{"formula": "amorphous In-Ga-Zn oxide (In:Ga:Zn = 5:1:3)", "case": "Zn atom (bonded to 5 O; 3.91 Å from the defect) at an O vacancy holding one H (charge +1; as H on metal; the missing O was bonded to 2 In and 2 Zn; nearest metals Zn at 1.7 Å, In at 2.5 Å, In at 2.7 Å, Zn at 2.8 Å and Ga at 3.1 Å)", "xc": "HSE06 on r²SCAN geometries", "remark": "such values missed their lab check; a learned potential made the glass; includes a lasting rearrangement of the glass", "⁶⁷Zn quadrupolar coupling constant C_Q [MHz]": -17.1}
{"formula": "a Ga dangling bond (backed by three N) near the interface of Si3N4 on the polar faces of GaN", "case": "0.6 Å into the GaN from interface 1, the Ga face, (0001), of GaN against Si3N4, total charge +1, reaction: Ga-H + H on an anion → bare Ga + H2", "xc": "r²SCAN + harmonic transition-state theory", "remark": "one path at one site in one model; only H's modes are counted; no tunnelling; not checked against measurements", "KIE (k_H/k_D) of the forward reaction at 125 °C": 3.9, "KIE (k_H/k_D) of the forward reaction at 400 °C": 2.3, "deuterium kinetic isotope effect (k_H/k_D) for the backward reaction at 125 °C": 2.6, "deuterium kinetic isotope effect (k_H/k_D) for the backward reaction at 400 °C": 2.2}
{"formula": "Hf⁺ + S⁻ ion-pair channel in gas-phase electron–HfS collisions", "xc": "B2GP-PLYP-D3(BJ)//ωB97X-D3(BJ)", "remark": "not checked against measurements; includes a large, rough spin-orbit shift; an atom's spin-orbit lowering may be too small", "thermodynamic energy threshold E_thr at 0 K [eV]": 10.59}
{"formula": "non-crystalline Ga2O3", "case": "Ga atom (bonded to 5 O; 2.35 Å from the defect) at interstitial H (charge +1; as a hydroxyl; nearest metals Ga at 2.3 Å, Ga at 2.6 Å, Ga at 2.7 Å, Ga at 2.8 Å and Ga at 2.9 Å)", "xc": "HSE06 on r²SCAN geometries", "remark": "such values missed their lab check; a learned potential made the glass; includes a lasting rearrangement of the glass", "NQCC C_Q for Ga-71 [MHz]": 16.5}
{"formula": "amorphous Ga-Zn oxide (Ga:Zn = 1:1)", "case": "Zn atom (neighbours O at 2.00, 2.13, 2.14 and 2.24 Å; nearest metal Zn at 2.81 Å; 1.55 Å from the defect) with the most spin in its sphere at an O vacancy (charge +1; the missing O was bonded to 1 Ga and 3 Zn; nearest metals Zn at 1.6 Å, Zn at 1.7 Å, Zn at 2.4 Å, Ga at 3.1 Å and Ga at 3.3 Å)", "xc": "r2SCAN", "remark": "not checked against measurements; a learned potential made the glass; the isotropic part lacks core polarization; this form is never the stable one in HSE06", "zinc-67 isotropic hyperfine constant [MHz]": 330, "⁶⁷Zn HFC tensor principal value of least magnitude [MHz]": 319, "principal value of A(⁶⁷Zn) with the second-largest magnitude [MHz]": 320, "principal ⁶⁷Zn hyperfine coupling constant of largest magnitude [MHz]": 350}
{"formula": "Cu2O(100) with 5.6 bridging OH per nm² (a model of copper's native oxide)", "case": "inhibitor layer of butanal (bound by butanal → C4H8O*), 1.43 nm² cell", "xc": "rev-vdW-DF2//r²SCAN+rVV10", "remark": "r2SCAN+rVV10 missed its lab check on layers' densities and losses; sensitive to the site; this layer may not form", "number of molecules per unit area at saturation (until sites run out or further molecules gain over 0.5 eV less than the first) [molecules per nm²]": 5.6}
{"formula": "water-solvated [Hg(OH)2(H2O)] complex", "case": "T-shaped, singlet", "xc": "B3LYP-D4/C-PCM with no outer waters", "largest harmonic wavenumber [cm^-1]": 3844}
{"formula": "vacancy-compensated Dy-doped Pca2₁ HfO2, Dy on 12.5% of cation sites and vacancies on 3.12% of O sites", "case": "zero pressure, single Hf28Dy4O62 SQS realization, uniform (no nucleation or domain walls) switching through the tetragonal phase", "xc": "r²SCAN+rVV10", "average displacement of the anions with respect to the cations [Å]": 0.412, "effective anion charge averaged over the switching path [e]": -1.99}
{"formula": "reaction RuCp2* + O* → Ru(cyclo[CCHCHCHCH])(Cp)* + OH* on Ru(0001) precovered with 5.0 O per nm²", "case": "surface cell area 1.59 nm²", "xc": "r²SCAN+rVV10//rev-vdW-DF2", "remark": "the same calculation in rev-vdW-DF2 missed its lab check on clean surfaces' barriers; only an estimate, as no saddle converged", "activation energy relative to the separately adsorbed reactants [eV]": 0.90}
{"formula": "a-HfO2 with a surface OH coverage of 6.7 per nm²", "case": "reaction O-H* + Ru(EtCp)2 → O-Ru(EtCp)* + EtCpH (Ru(EtCp)2 = bis(ethylcyclopentadienyl)ruthenium) at a full inhibitor layer of (dimethylamino)trimethylsilane (bound by SiMe3(NMe2) + H* → SiC3H9* + C2H7N; 2.5 per nm²), 1.19 nm² surface unit cell, gas-phase pressure of 10 Pa", "xc": "transition-state theory on HSE06-D3(BJ)//r²SCAN+rVV10", "remark": "not checked against measurements; an unconfirmed saddle; one patch of a glass that a learned potential made; with estimated vibrations", "Arrhenius E_a of the reaction from the adsorbed state at 250 °C [eV]": 3.34, "log10(k/s⁻¹) from the adsorbed state at 250 °C": -19.7, "log10 of the reactive sticking coefficient at 250 °C": -29.3}
{"formula": "one added water molecule (whole or as two hydroxyls) in amorphous Ga-Zn oxide (Ga:Zn = 1:5)", "xc": "DD-PBE0", "remark": "a learned potential made the glass; not checked against measurements, and a related check on crystals missed", "standard deviation over sites beside voids of the energy as two hydroxyls less that as the whole molecule [eV]": 0.53}
{"formula": "wurtzite aluminum nitride", "sg": "No. 186", "case": "O_N-V_N complex, charge +1, spin 1/2, about Cs symmetry, nucleus: N with 4 Al at 1.87 to 1.90 Å, 3.68 Å from the atom with the most spin, mean of 2 alike", "xc": "DD-PBE0 on HSE06 geometries", "isotropic hyperfine parameter A_iso of ¹⁴N [MHz]": 8.29, "¹⁴N dipolar HFCC A_dip (A∥ = A_iso + 2A_dip) [MHz]": 1.20, "C_Q(¹⁴N) [MHz]": 0.23, "N↑ − N↓ in the atom's Voronoi cell [electrons]": 0.025}